## a single Pt adatom on W(110)
transition-state theory on RPBE with r2SCAN+rVV10's prefactor results
remark: the same calculation in r2SCAN+rVV10 missed its lab check on barriers
rate per path of hopping in the easiest direction (25 °C): 340 s⁻¹
rate per path of hopping in the easiest direction (100 °C): 25000 s⁻¹
rate per path of hopping in the easiest direction (250 °C): 3.4e+06 s⁻¹
rate per path of hopping in the easiest direction (400 °C): 5.2e+07 s⁻¹

## isolated copper adatom on the (111) surface of iridium subjected to 3% tensile biaxial strain
transition-state theory on PBEsol with r2SCAN+rVV10's prefactor results
remark: not checked against measurements
rate per path of hopping in the easiest direction (25 °C): 3.5e+09 s⁻¹
rate per path of hopping in the easiest direction (100 °C): 1.3e+10 s⁻¹
rate per path of hopping in the easiest direction (250 °C): 5.8e+10 s⁻¹

## Mo self-adatom on Mo(110) with 25 at.% Cu in the outermost layer
transition-state theory on RPBE with r2SCAN+rVV10's prefactor results
remark: not checked against measurements; the added element's arrangement is assumed
rate per path of hopping in the easiest direction (25 °C): 2.6e-05 s⁻¹
rate per path of hopping in the easiest direction (100 °C): 0.064 s⁻¹
rate per path of hopping in the easiest direction (250 °C): 480 s⁻¹
rate per path of hopping in the easiest direction (400 °C): 66000 s⁻¹

## a single Ru adatom on Co(0001)
transition-state theory on r2SCAN+rVV10 with RPBE's prefactor results
remark: this method missed its lab check on barriers; only a scale, as the barrier is under 3 kT
rate per path of hopping in the easiest direction (25 °C): 1.5e+11 s⁻¹
rate per path of hopping in the easiest direction (100 °C): 2.5e+11 s⁻¹
rate per path of hopping in the easiest direction (250 °C): 4.5e+11 s⁻¹
rate per path of hopping in the easiest direction (400 °C): 6.3e+11 s⁻¹

## a single Mo adatom on Cu(111) with Ni in a quarter of its top layer
transition-state theory on RPBE with r2SCAN+rVV10's prefactor results
remark: not checked against measurements; the added element's arrangement is assumed
rate per path of hopping in the easiest direction (25 °C): 110000 s⁻¹
rate per path of hopping in the easiest direction (100 °C): 3e+06 s⁻¹
rate per path of hopping in the easiest direction (250 °C): 1.2e+08 s⁻¹
rate per path of hopping in the easiest direction (400 °C): 9.6e+08 s⁻¹

## adsorbed Pd monomer on two Pd monolayers grown pseudomorphically on Ru(0001)
transition-state theory on r2SCAN+rVV10 results
remark: not checked against measurements; the added element's arrangement is assumed; only a scale, as the barrier is under 3 kT
rate per path of hopping in the easiest direction (250 °C): 1.5e+11 s⁻¹
rate per path of hopping in the easiest direction (400 °C): 2.5e+11 s⁻¹

## O_1 on Ti(0001)
transition-state theory on PBEsol results
remark: the same calculation in r2SCAN+rVV10 missed its lab check on barriers; the program warned about an electronic state
rate per path of hopping in the easiest direction (25 °C): 31 s⁻¹
rate per path of hopping in the easiest direction (100 °C): 6300 s⁻¹
rate per path of hopping in the easiest direction (250 °C): 2.7e+06 s⁻¹
rate per path of hopping in the easiest direction (400 °C): 7.7e+07 s⁻¹

## single Rh adatom on a pseudomorphic Co overlayer two atomic layers thick on Rh(111)
transition-state theory on PBEsol results
remark: not checked against measurements; it's partly embedded in the top layer; the added element's arrangement is assumed; the prefactor is assumed, and may be tenfold off
rate per path of hopping in the easiest direction (25 °C): 160000 s⁻¹
rate per path of hopping in the easiest direction (100 °C): 6.7e+06 s⁻¹
rate per path of hopping in the easiest direction (250 °C): 5.2e+08 s⁻¹
rate per path of hopping in the easiest direction (400 °C): 6.1e+09 s⁻¹

## single Ni adatom on θ-TaN(0001), with a full layer of NH in the places of the next N
transition-state theory on r2SCAN+rVV10 with rev-vdW-DF2's prefactor results
remark: this method missed its lab check on barriers; the slab's magnetism may be an artefact; an idealized termination
rate per path of hopping in the easiest direction (25 °C): 3.4 s⁻¹
rate per path of hopping in the easiest direction (100 °C): 1100 s⁻¹
rate per path of hopping in the easiest direction (250 °C): 760000 s⁻¹
rate per path of hopping in the easiest direction (400 °C): 2.9e+07 s⁻¹

## lone Mo adatom on the Pd-alloyed Ta(110) surface, with Pd in 25% of top-layer sites
transition-state theory on RPBE with r2SCAN+rVV10's prefactor results
remark: not checked against measurements; the added element's arrangement is assumed
rate per path of hopping in the easiest direction (25 °C): 3.7e-05 s⁻¹
rate per path of hopping in the easiest direction (100 °C): 0.11 s⁻¹
rate per path of hopping in the easiest direction (250 °C): 930 s⁻¹
rate per path of hopping in the easiest direction (400 °C): 140000 s⁻¹